First-principles data

the gas-phase dissociative ionization e⁻ + BMe(NEt2) → BMe⁺ + NEt2 + 2 e⁻ by B2GP-PLYP-D3(BJ)//ωB97X-D3(BJ) (remark: not checked against measurements) => thermochemical threshold energy at 0 K 12.80 eV
gas-phase dissociative electron attachment e⁻ + iPr-fmd → (CH3)2CHNCH + NiPr⁻, parent molecule: the neutral radical of the N,N'-diisopropylformamidinato ligand by B2GP-PLYP-D3(BJ)//ωB97X-D3(BJ) (remark: not checked against measurements) => thermochemical threshold energy at 0 K 3.24 eV
the gas-phase dissociative electron attachment e⁻ + BMe2(NEt2) → BMe(NEt2)⁻ + CH3 by ωB97M-V//ωB97X-D3(BJ) (remark: not checked against measurements) => thermochemical threshold energy at 0 K 4.51 eV
gas-phase ion-pair formation e⁻ + TeMeCl → TeCl⁻ + CH3⁺ + e⁻ by PBE0-D3(BJ)//ωB97X-D3(BJ) (remark: not checked against measurements) => thermochemical threshold energy at 0 K 9.95 eV
ion-pair production in the gas phase (e + Sc(NCO)3 → Sc(NCO)2⁺ + NCO⁻ + e) by B2GP-PLYP-D3(BJ)//ωB97X-D3(BJ) (remark: not checked against measurements) => thermochemical threshold energy at 0 K 8.62 eV
gas-phase dissociative ionization e⁻ + BH(NEt2) → BH⁺ + NEt2 + 2 e⁻ by r²SCAN-D4//ωB97X-D3(BJ) (remark: not checked against measurements) => thermochemical threshold energy at 0 K 14.24 eV
dissociative attachment process e + InHBr → Br⁻ + InH in the gas phase by CCSD(T)//ωB97X-D3(BJ) (remark: not checked against measurements) => thermochemical threshold energy at 0 K -1.15 eV
the gas-phase dissociative ionization e⁻ + OSiMe3 → SiMe3 + O⁺ + 2 e⁻, parent molecule: trimethylsiloxyl radical by B2GP-PLYP-D3(BJ)//ωB97X-D3(BJ) (remark: not checked against measurements) => thermochemical threshold energy at 0 K 18.50 eV
gas-phase dissociative electron attachment e⁻ + isoprene → CH2CHCCH2⁻ + CH3, parent molecule: 2-methyl-1,3-butadiene by ωB97M-V//ωB97X-D3(BJ) (remark: not checked against measurements) => thermochemical threshold energy at 0 K 3.13 eV
the gas-phase dissociative electron attachment e⁻ + TiF2(OH) → TiF(OH) + F⁻ by B2GP-PLYP-D3(BJ)//ωB97X-D3(BJ) (remark: not checked against measurements) => thermochemical threshold energy at 0 K 2.97 eV
the gas-phase dissociative ionization e⁻ + TiCl2(NH3) → TiCl2 + NH3⁺ + 2 e⁻ by PBE0-D3(BJ)//ωB97X-D3(BJ) (remark: not checked against measurements) => thermochemical threshold energy at 0 K 11.31 eV
gas-phase dissociative electron attachment e⁻ + NiCp → Ni + Cp⁻ by CCSD(T)//ωB97X-D3(BJ) (remark: not checked against measurements) => thermochemical threshold energy at 0 K 1.46 eV
gas-phase reaction e + CoCl(CO)3 → CO⁺ + CoCl(CO)2 + 2e by r²SCAN-D4//ωB97X-D3(BJ) (remark: not checked against measurements; a ground state's spin is unsure) => thermochemical threshold energy at 0 K 15.05 eV
reaction NiCl2(PH3)(g) + e⁻ → NiCl2⁻(g) + PH3⁺(g) + e⁻ by PBE0-D3(BJ)//ωB97X-D3(BJ) (remark: not checked against measurements) => thermochemical threshold energy at 0 K 7.75 eV
ion-pair production in the gas phase (e + GeH(NH2)2 → GeH(NH2)⁺ + NH2⁻ + e) by B2GP-PLYP-D3(BJ)//ωB97X-D3(BJ) (remark: not checked against measurements) => thermochemical threshold energy at 0 K 9.85 eV
gas-phase dissociative electron attachment e⁻ + i-C3F7 → C3F6⁻ + F, parent molecule: heptafluoroisopropyl radical by r²SCAN-D4//ωB97X-D3(BJ) (remark: not checked against measurements) => thermochemical threshold energy at 0 K 2.62 eV
gas-phase dissociative electron attachment e⁻ + AlMe2(NiPr2) → AlMe(NiPr2) + CH3⁻ by B2GP-PLYP-D3(BJ)//ωB97X-D3(BJ) (remark: not checked against measurements) => thermochemical threshold energy at 0 K 3.53 eV
gas-phase dissociative ionization e⁻ + RuCpH(CO)2 → RuCp(CO)2⁺ + H + 2 e⁻ by PBE0-D3(BJ)//ωB97X-D3(BJ) (remark: not checked against measurements) => thermochemical threshold energy at 0 K 10.00 eV
gas-phase ion-pair formation e⁻ + GeCl3(dmp) → GeCl2(dmp)⁺ + Cl⁻ + e⁻, dmp: 3-dimethylaminopropyl by r²SCAN-D4//ωB97X-D3(BJ) (remark: not checked against measurements) => thermochemical threshold energy at 0 K 5.55 eV
dissociative attachment process e + SnCl3I → Cl + SnCl2I⁻ in the gas phase by r²SCAN-D4//ωB97X-D3(BJ) (remark: not checked against measurements) => thermochemical threshold energy at 0 K -0.50 eV
the gas-phase dissociative ionization e⁻ + AlMe(AsH3) → AlMe⁺ + AsH3 + 2 e⁻ by ωB97M-V//ωB97X-D3(BJ) (remark: not checked against measurements) => thermochemical threshold energy at 0 K 7.80 eV
gas-phase ion-pair formation e⁻ + InMe(Me-amd) → InMe⁺ + Me-amd⁻ + e⁻, Me-amd: N,N'-dimethylacetamidinato by r²SCAN-D4//ωB97X-D3(BJ) (remark: not checked against measurements) => thermochemical threshold energy at 0 K 7.66 eV
gas-phase dissociative ionization e⁻ + GeMe2Cl2 → GeMeCl2 + CH3⁺ + 2 e⁻ by CCSD(T)//ωB97X-D3(BJ) (remark: not checked against measurements) => thermochemical threshold energy at 0 K 13.25 eV
gas-phase dissociative ionization e⁻ + GaMe(NMe3) → GaMe⁺ + NMe3 + 2 e⁻ by ωB97M-V//ωB97X-D3(BJ) (remark: not checked against measurements) => thermochemical threshold energy at 0 K 8.26 eV
the gas-phase dissociative electron attachment e⁻ + RuF2(NH2) → RuF(NH2) + F⁻ by PBE0-D3(BJ)//ωB97X-D3(BJ) (remark: not checked against measurements; a ground state's spin is unsure) => thermochemical threshold energy at 0 K 0.63 eV
gas-phase dissociative ionization e⁻ + GaF3(NHMe2) → GaF3 + HNMe2⁺ + 2 e⁻ by B2GP-PLYP-D3(BJ)//ωB97X-D3(BJ) (remark: not checked against measurements) => thermochemical threshold energy at 0 K 10.07 eV
gas-phase dissociative ionization e⁻ + Ti(NHMe)(OMe)3 → Ti(OMe)3⁺ + NHMe + 2 e⁻ by ωB97M-V//ωB97X-D3(BJ) (remark: not checked against measurements) => thermochemical threshold energy at 0 K 9.80 eV
the gas-phase dissociative ionization e⁻ + Ru(chd)(CO)3 → Ru(CO)3 + chd⁺ + 2 e⁻, chd: 1,3-cyclohexadiene by ωB97M-V//ωB97X-D3(BJ) (remark: not checked against measurements) => thermochemical threshold energy at 0 K 10.71 eV
dissociative attachment process e + AlF(OH)2 → F⁻ + Al(OH)2 in the gas phase by ωB97M-V//ωB97X-D3(BJ) (remark: not checked against measurements) => thermochemical threshold energy at 0 K 3.44 eV
dissociative attachment process e + SeH(NCO) → H + Se(NCO)⁻ in the gas phase by B2GP-PLYP-D3(BJ)//ωB97X-D3(BJ) (remark: not checked against measurements) => thermochemical threshold energy at 0 K 0.34 eV
gas-phase dissociative electron attachment e⁻ + WMe4 → WMe3⁻ + CH3 by PBE0-D3(BJ)//ωB97X-D3(BJ) (remark: not checked against measurements) => thermochemical threshold energy at 0 K 2.73 eV
dissociative attachment process e + InOBr → O + InBr⁻ in the gas phase by B2GP-PLYP-D3(BJ)//ωB97X-D3(BJ) (remark: not checked against measurements) => thermochemical threshold energy at 0 K 1.74 eV